Formula & Case & Method & Remark & Ionisation energy (face near the dopants) [eV] & Ionisation energy (far face) [eV] & Electron affinity (face near the dopants) [eV] & Electron affinity (far face) [eV] & Calculated band gap (counting any surface states) [eV] \\
\hline
free-standing rutile (P42/mnm) SnO2(110) slab with 6 cation layers & 2×1 cell, bare, 2 In and 1 V_O per 43 Å² cell with In substituted for Sn, dopants in the outermost cation layer & one-shot HSE06 on r²SCAN+rVV10 orbitals and geometries & not checked against measurements; the k-mesh can miss a band edge & 7.47 & 8.30 & 5.42 & 6.25 & 2.05 \\
polar o-phase (Pca21) ZrO2 (100) film with 6 layers of metal ions and vacuum on both sides & polar axis ∥ c, uncapped, 1×2 cell, Zr-site Ba doping in the surface cation plane, 1 Ba and 1 O vacancy per 51 Å² & r²SCAN+rVV10 & not checked against measurements; the doped film is only metastable; the k-mesh can miss a band edge & 5.84 & 7.58 & 2.04 & 3.78 & 3.80 \\
freestanding (111)-oriented monoclinic ZrO2 (P21/c) thin film with a thickness of 6 cation layers & bare, 1 Ge substituting Zr per 49 Å² of cell area, dopants in the first cation layer at the surface & one-shot HSE06 on r²SCAN+rVV10 orbitals and geometries & not checked against measurements; includes a lasting rearrangement of the host; the k-mesh can miss a band edge & 8.12 & 7.72 & 2.87 & 2.47 & 5.25 \\
freestanding (001)-oriented monoclinic HfO2 (P21/c) thin film with a thickness of 6 cation layers & p(2×1), clean surfaces, 1 Y on Hf sites plus 1 H interstitial per 53 Å², dopants in the top cation layer & r²SCAN+rVV10 & not checked against measurements; the k-mesh can miss a band edge & 6.75 & 7.40 & 2.57 & 3.21 & 4.19 \\